Calculated properties

Within HSE, tetragonal HfO₂ in P42/nmc with Ce on 6.25% of cation sites, dopants filling adjacent cation planes in sequence, normal to c of the polar phase (stress-free, Hf30Ce2O64 cell) (remark: not checked against measurements) is found to have a shortest edge length of the pseudo-cubic unit cell of 5.080 Å, an intermediate axis length of the pseudocubic unit cell of 5.081 Å and a maximum pseudocubic lattice parameter of 5.205 Å.

The reaction NH2* + aniline → NHPh* + NH3 on α-cristobalite SiO₂(101) surface with 4.9 NH₂ groups per nm² (1.63 nm² cell, gas at 10 Pa) was studied in transition-state theory on optB88-vdW//r2SCAN+rVV10 (remark: not checked against measurements; the slab has a lower form; the surface is metastable, as it has a lower form), where its Ea for desorption of the gaseous product (Arrhenius, 250 °C) equals 0.34 eV and its log10 k_des (k_des in s⁻¹) for the gaseous product at 250 °C equals 11.8.

Si–H bond cleavage in the silicon cluster model SiH(SiH₃)₂-H by HF₂⁻ in aqueous solution (1 further explicit water, etchant at 1 mol/L, associative path) was studied in PBE0-D3(BJ)/SMD//B3LYP-D4 (remark: this method missed its lab check; B3LYP-D4 and ωB97M-V disagree, so the saddle may be misplaced; with so few waters the separated reactants lie too high, so the etchant seems too reactive), where its ΔG‡ at 25 °C (maximum rise in G from the reactants or any prior minimum) equals 89.8 kJ/mol and its base-10 logarithm of the per-bond Eyring rate in s⁻¹ at 25 °C and an etchant concentration of 1 mol L⁻¹ equals -2.9.

Within B2GP-PLYP-D3(BJ)//ωB97X-D3(BJ), gaseous GaMe3(NH3) (name: amminetrimethylgallium) (remark: not checked against measurements; the ion is at best metastable) is found to have a vertical electron detachment energy of the weakly bound anionic fragment complex of 0.77 eV.

Within r²SCAN, an In atom (neighbours O at 2.03, 2.12, 2.13, 2.18 and 2.29 Å; nearest metal Ga at 3.13 Å; 4.57 Å from the defect) at an O vacancy holding one H (charge 0; as H on metal; the missing O was bonded to 2 In and 1 Ga; nearest metals Ga at 1.9 Å, In at 2.0 Å, In at 2.3 Å, Ga at 3.3 Å and Zn at 3.4 Å) in amorphous In-Ga-Zn oxide (In:Ga:Zn = 3:2:1) (remark: a learned potential made the glass; it may ionize in a larger cell; this form is never the stable one in HSE06) is found to have a s-like net spin within the atom's PAW radius of 0.003 electrons, a l = 1 projected spin population in the atom's PAW augmentation sphere of 0.002 electrons and an on-site d spin population (PAW sphere) of 0.001 electrons.

Within r²SCAN, Ti-doped m-Hf₀.₅Zr₀.₅O₂ (P21/c), 9.38 cat% Ti (stress-free, one quasi-random Zr15Hf14Ti3O64 cell) is found to have an orientationally averaged static dielectric constant, clamped cell of 20.5, a minimum principal value of the static relative permittivity tensor at fixed strain of 16.3, an intermediate principal value of the clamped static dielectric tensor of 21.4 and a largest principal low-frequency dielectric constant, clamped (fixed strain) of 24.0.

An O atom (bonded to 1 In and 3 Zn; 3.35 Å from the defect) at an O vacancy holding one H (charge +1; as H on metal; the missing O was bonded to 2 In and 2 Zn; nearest metals Zn at 1.9 Å, In at 2.1 Å, In at 2.9 Å, Zn at 3.1 Å and Ga at 3.1 Å) in amorphous In-Ga-Zn-O (In:Ga:Zn = 3:1:2) was studied in r²SCAN (remark: not checked against measurements; a learned potential made the glass; without the cell's charged background, about 0.2 eV higher per unit of positive charge; with the core hole its sign may differ), where its initial-state contribution to the O 1s binding energy shift from the average over O atoms in the defect-free film equals 0.14 eV and its initial-state chemical shift of the O 1s XPS binding energy from the same atom's defect-free value equals 0.00 eV.

the [Ta(CH₄N₂O)(OH)₅] species in an aqueous medium (octahedral, singlet, ligand bound by 1 carbonyl O; ligand, in any protonation state: urea) was studied in B3LYP-D4/C-PCM with no outer waters, where its O-H bond distance (most positive H) equals 0.969 Å, its zero-point vibrational energy equals 335.7 kJ/mol and its coordination number of Ta equals 6.

An O atom (bonded to 3 In and 1 Ga at 1.87 to 2.20 Å) in amorphous In-Ga-Zn-O (In:Ga:Zn = 3:1:1) (defect-free, quenched sample 2) was studied in HSE06 on r2SCAN geometries (remark: such values missed their lab check; a learned potential made the glass), where its ¹⁷O NMR quadrupolar coupling parameter C_Q equals 2.56 MHz.

Within rev-vdW-DF2, the surface step MoCl₅* + B* → MoCl₄* + BCl* on the (110) face of molybdenum (remark: this method missed its lab check; a lower path, on which other bonds change too, may exist; only an estimate, as no saddle converged) is found to have an activation energy relative to the separately adsorbed reactants of 0.69 eV.

An ordered monolayer of the thiol C10H5F17S (R-SH → RS* + H*, R = 1H,1H,2H,2H-perfluorodecyl, H* on a surface anion) on unmodified ZrO₂(1̄11) in the monoclinic phase (3.38 molecules per nm², 3 per cell) was studied in r2SCAN+rVV10 on rev-vdW-DF2 geometries (remark: this kind of calculation missed its lab check; such changes were mostly too negative; protons moved, so the layer isn't quite the equation's product), where its work function shift relative to the uncoated surface, from the vacuum potential step in the absence of band bending equals 0.45 eV.

Within LAK on r2SCAN geometries, a Zn atom (bonded to 4 O; 2.89 Å from the defect) at interstitial H (charge -1; as a hydroxyl; nearest metals Ga at 2.2 Å, In at 2.6 Å, In at 2.6 Å, Zn at 2.9 Å and In at 3.4 Å) in amorphous InGaZnO4 (cooled at 270 K/ps) (remark: such values missed their lab check; a learned potential made the glass; it may ionize in a larger cell; metals trap two of the electrons, and in HSE06 such forms are almost never as stable as charge +1) is found to have a ⁶⁷Zn NMR quadrupolar coupling parameter C_Q of -12.5 MHz.